First-principles data

trigonal ordered GaTe0.5Se0.5 (P3m1), neutral Ga vacancy (V_Ga) (site 6 of 6), 36-atom supercell, referenced to the pure elements
functional: LDA
remark: doubtful: it includes the strain energy of another functional's geometry
energy of formation: 1.89 eV

tetragonal silver copper iodide Ag3CuI4 (I-42m), neutral Ag vacancy (V_Ag) (site 2 of 2), 32-atom supercell, referenced to the pure elements
functional: PBEsol
energy of formation: 0.15 eV

Cs3IrF6 (C2/m), neutral F interstitial, 30-atom cell, from the pure elements
functional: r2SCAN
energy of formation: -2.30 eV

rhombohedral intermetallic Zr2V3W (R-3m), neutral vanadium vacancy (Vac_V), 24-atom supercell, referenced to the pure elements
functional: rVV10
remark: doubtful: it includes the strain energy of another functional's geometry
energy of formation: 2.48 eV

hexagonal Ti4AuSbN2 (P-6m2), neutral Sb vacancy (V_Sb), 32-atom supercell, referenced to the pure elements
functional: PET-MAD-S 1.6 (machine-learned potential)
remark: doubtful: the cell, or its vacuum, may be too small for this result
energy of formation: 0.36 eV

Fe6PdNi5 (Cmmm), neutral O interstitial, 36-atom cell, from the pure elements
functional: r2SCAN
remark: doubtful
energy of formation: 0.93 eV

Ba2TiMoO6 (Fm-3m), neutral Ti vacancy, 40-atom cell, from the pure elements
functional: vdW-DF3-opt2
energy of formation: 5.32 eV

tetragonal intermetallic Sr2Au4InGa3 (P-4m2), neutral Ga vacancy (V_Ga) (4-fold site), 30-atom supercell, referenced to the pure elements
functional: HSE06
remark: doubtful: it includes the strain energy of another functional's geometry
energy of formation: 1.05 eV

trigonal Hf2TiS2Se4 (P-3m1), neutral Ti vacancy (V_Ti), 36-atom supercell, referenced to the pure elements
functional: PET-OMat-S (machine-learned potential)
remark: doubtful: it includes the strain energy of another functional's geometry
energy of formation: 7.04 eV

rhombohedral barium tantalum ruthenium oxide Ba4TaRu3O12 (R-3m), neutral Ba vacancy (V_Ba) (site 1 of 2), 40-atom supercell, referenced to the pure elements
functional: r²SCAN+D3(BJ)
remark: doubtful: it includes the strain energy of another functional's geometry
energy of formation: 6.94 eV

orthorhombic intermetallic FeNi5 (Amm2), neutral Fe on the Ni site (Fe_Ni) (site 3 of 5), Fe-rich environment, 36 atoms per supercell
functional: r2SCAN
energy of formation: -0.31 eV

trigonal barium strontium sulfide BaSr2S3 (P-3m1), neutral Ba on the Sr site (Ba_Sr), 24-atom supercell, referenced to the pure elements
functional: SCAN+rVV10
remark: doubtful: it includes the strain energy of another functional's geometry
energy of formation: 0.15 eV

rhombohedral indium telluride In3Te (R-3m), neutral H interstitial defect (H_i), 28-atom supercell, referenced to the pure elements
functional: r²SCAN+rVV10+SOC
energy of formation: 1.01 eV

LaTlSe2 (R-3m), neutral Se-on-Tl antisite, 28-atom cell, from the pure elements
functional: LDA
remark: doubtful: it includes the strain energy of another functional's geometry
energy of formation: 3.15 eV

monoclinic ordered In0.8Ga0.2As (Cm), neutral As vacancy (V_As) (site 5 of 5), 30-atom supercell, referenced to the pure elements
functional: r²SCAN+rVV10
remark: doubtful: it includes the strain energy of another functional's geometry
energy of formation: 2.69 eV

tetragonal iridium zinc silicide Ir4Zn3Si (I4/mmm), neutral O interstitial defect (O_i), 32-atom supercell, referenced to the pure elements
functional: LDA
remark: doubtful: it includes the strain energy of another functional's geometry
energy of formation: 0.60 eV

tetragonal intermetallic WCo2Ni (I-4m2), neutral Co on the W site (Co_W), 36-atom supercell, referenced to the pure elements
functional: BEEF-vdW
remark: doubtful: it includes the strain energy of another functional's geometry
energy of formation: 0.33 eV

AgAu3Cu2Sn2 (Pm), neutral Au-on-Cu antisite (next to 2 Ag, 3 Au, 2 Cu and 3 Sn), 32-atom cell, from the pure elements
functional: PET-OMat-S (machine-learned potential)
remark: doubtful: it relaxed to a cell whose proportions differ from the given one's by over 8%
energy of formation: -0.13 eV

monoclinic hafnium ruthenium silicide Hf2RuSi2 (C2/m), neutral Hf vacancy (V_Hf) (15-fold site), 30-atom supercell, referenced to the pure elements
functional: r²SCAN+SOC
remark: doubtful: it includes the strain energy of another functional's geometry
energy of formation: 4.11 eV

orthorhombic Cd3ZnSe3Te (Pmm2), neutral Cd vacancy (V_Cd) (site 3 of 3), 32-atom supercell, referenced to the pure elements
functional: MACE-MPA-0 (machine-learned potential)
energy of formation: 1.98 eV

La2Ir4Sn3Sb (P-4m2), neutral O interstitial, 30-atom cell, from the pure elements
functional: HSE06
remark: doubtful: it includes the strain energy of another functional's geometry
energy of formation: -1.88 eV

RbScTe2 (P63/mmc), neutral Sc vacancy, 32-atom cell, from the pure elements
functional: TM
remark: doubtful: it includes the strain energy of another functional's geometry
energy of formation: 5.64 eV

orthorhombic plutonium rhenium boride PuReB2 (Pnma), neutral Re on the Pu site (Re_Pu), 32-atom supercell, referenced to the pure elements
functional: LDA
remark: doubtful: it includes the strain energy of another functional's geometry
energy of formation: 1.86 eV

tetragonal lanthanum indium telluride La5InTe4 (I4/m), neutral La vacancy (V_La) (next to 1 In and 5 Te), 30-atom supercell, referenced to the pure elements
functional: r2SCAN
energy of formation: 2.51 eV

thiospinel Sc2MnS4, neutral Sc on the Mn site (Sc_Mn), 28-atom supercell, referenced to the pure elements
functional: TM
remark: not the ground state; doubtful: it includes the strain energy of another functional's geometry
energy of formation: -1.98 eV

hexagonal intermetallic Sc2CoAl3 (P63/mmc), neutral Al on the Co site (Al_Co), 36-atom supercell, referenced to the pure elements
functional: AM05
remark: doubtful: it includes the strain energy of another functional's geometry
energy of formation: 0.33 eV

SrCa3Mg4 (P4/mmm), neutral Ca vacancy (site 1 of 3), 32-atom cell, from the pure elements
functional: PBEsol
energy of formation: 1.55 eV

trigonal intermetallic Au3Cu4InSn8 (P3m1), neutral Cu vacancy (V_Cu) (site 2 of 4), 48-atom supercell, referenced to the pure elements
functional: r2SCAN
energy of formation: 0.39 eV

2H-SnS2 (P-3m1), neutral H interstitial defect (H_i), S-rich environment, 27 atoms per supercell
functional: LDA
energy of formation: 0.30 eV

Ge9Si5 (Cm), neutral Ge vacancy (site 3 of 9), 42-atom cell, Si-rich
functional: MACE-MPA-0 (machine-learned potential)
energy of formation: 2.20 eV

monoclinic Pt7PdGe3Si5 (Pm), neutral Si vacancy (V_Si) (site 4 of 5), 32-atom supercell, referenced to the pure elements
functional: r2SCAN
energy of formation: 0.99 eV

rhombohedral intermetallic Mg2Hf2Pt3 (R3m), neutral Hf on the Mg site (Hf_Mg) (13-fold site), 28-atom supercell, referenced to the pure elements
functional: r²SCAN+D3(BJ)-ATM+SOC
remark: doubtful: it includes the strain energy of another functional's geometry
energy of formation: 0.74 eV